First-principles data

At the r2SCAN level, orthorhombic Rb2PdF3I (Amm2) shows a ρ of 4.641 g/cm^3, an avg. NN distance r_NN of 2.325 angstrom, a lattice constant a of 3.958 angstrom, a b-axis lattice constant of 10.61 angstrom, a cell length c of 7.860 angstrom and a mean first-shell distance at the I site of 2.560 angstrom.
According to r2SCAN, orthorhombic Zn2CdO3 (Immm) has a ρ of 7.415 g/cm^3, an avg. NN distance r_NN of 2.123 angstrom, a lattice constant a of 3.088 angstrom, a b-axis lattice constant of 4.500 angstrom, a cell length c of 9.383 angstrom and an avg. NN distance at the Zn site (6 neighbors) of 2.179 angstrom.